{"formula": "bare tetragonal SrTiO3(001), SrO-ended", "case": "ordered monolayer of the amine C4H11N (R-NH2 → RNH2*, R = butyl), 4.95 molecules per nm², 3 per cell", "xc": "rev-vdW-DF2", "remark": "this kind of calculation missed its lab check", "monolayer thickness (top atom of the uncoated surface to top atom of the molecules, excluding H) [Å]": 6.5}
{"formula": "Si(111), with one OH on each top Si atom", "case": "ordered monolayer of the aminosilane C8H21NSi (O-H* + R-SiMe2(NMe2) → O-SiMe2R* + HNMe2, R = butyl), 2.61 molecules per nm², 1 per cell", "xc": "rev-vdW-DF2", "remark": "this kind of calculation missed its lab check", "monolayer thickness (top atom of the uncoated surface to top atom of the molecules, excluding H) [Å]": 5.9}
{"formula": "bare MgO(100)", "case": "ordered monolayer of the phosphonic acid C6H7O3P (R-PO(OH)2 → RPO3H* + H*, R = phenyl, H* on a surface anion), 3.25 molecules per nm², 2 per cell", "xc": "rev-vdW-DF2", "remark": "this kind of calculation missed its lab check", "monolayer thickness (top atom of the uncoated surface to top atom of the molecules, excluding H) [Å]": 6.5}
{"formula": "clean hexagonal La2O3(0001) slab", "case": "ordered monolayer of the phosphonic acid C6H7O3P (R-PO(OH)2 → RPO3H* + H*, R = phenyl, H* on a surface anion), 2.99 molecules per nm², 2 per cell", "xc": "rev-vdW-DF2", "remark": "this kind of calculation missed its lab check; protons moved, so the layer isn't quite the equation's product; includes a rearrangement of the surface", "monolayer thickness (top atom of the uncoated surface to top atom of the molecules, excluding H) [Å]": 6.3}
{"formula": "clean aluminum (111) surface", "case": "ordered monolayer of the amine C10H6F17N (R-NH2 → RNH2*, R = 1H,1H,2H,2H-perfluorodecyl), 3.63 molecules per nm², 1 per cell", "xc": "rev-vdW-DF2", "remark": "this kind of calculation missed its lab check", "monolayer thickness (top atom of the uncoated surface to top atom of the molecules, excluding H) [Å]": 14.4}
{"formula": "unmodified GaN (10-10) surface", "case": "ordered monolayer of the phosphonic acid C11H25O3P (R-PO(OH)2 → RPO3H* + H*, R = undecyl, H* on a surface anion), 3.04 molecules per nm², 1 per cell", "xc": "rev-vdW-DF2", "remark": "this kind of calculation missed its lab check; protons moved, so the layer isn't quite the equation's product", "monolayer thickness (top atom of the uncoated surface to top atom of the molecules, excluding H) [Å]": 10.7}